At the rigid-ion Morse (force field) level, magnesium zinc oxide (MgZnO2) [P3m1, No. 156] ((11-20) plane strained biaxially by +2%) shows a cell volume per atom of 12 Å3/atom.
At the GGA-PBE level, Ni4GeSi3 [P21] (at 4 GPa) shows a cell volume per atom of 12 Å3/atom.